{"formula": "Mo6CuPt", "sg": "Pm-3", "xc": "MS2", "remark": "doubtful: it includes the strain energy of another functional's geometry", "mixing enthalpy with respect to Pm-3n Mo3Pt and Pm-3n Mo3Cu [meV per atom]": -8.425}